DD-PBE0 on HSE06 geometries run on GaN (gallium nitride), Ca–As defect pair (Ca_Ga–As_N), charge +2, spin 1/2, about C1 symmetry, nucleus: Ca with 6 N at 2.17 to 2.65 Å and 2 Ga at 2.55 to 2.66 Å, part of the defect, 2.76 Å from the atom with the most spin finished: quadrupole coupling eQVzz/h of ⁴³Ca = 3.33 MHz, net spin on the atom (in its Voronoi cell) = 0.019 electrons
DD-PBE0 on HSE06 geometries run on monoclinic hafnium oxide (P2₁/c), Cu–Ca defect pair (Cuᵢ–Ca_Hf), charge 0, spin 1/2, about C1 symmetry, nucleus: Ca with 7 O at 2.19 to 2.40 Å and 1 Cu at 2.52 Å, part of the defect, 2.52 Å from the atom with the most spin finished: quadrupole coupling eQVzz/h of ⁴³Ca = 1.26 MHz, net spin on the atom (in its Voronoi cell) = -0.003 electrons
DD-PBE0 on HSE06 geometries run on AlN (aluminum nitride), Ca–Ca defect pair (Ca_Al–Ca_Al), charge +1, spin 3/2, about C1 symmetry, nucleus: Ca with 5 N at 2.17 to 2.89 Å, part of the defect, 2.22 Å from the atom with the most spin (remark: the ground state is unsure) finished: quadrupole coupling eQVzz/h of ⁴³Ca = -3.18 MHz, net spin on the atom (in its Voronoi cell) = 0.084 electrons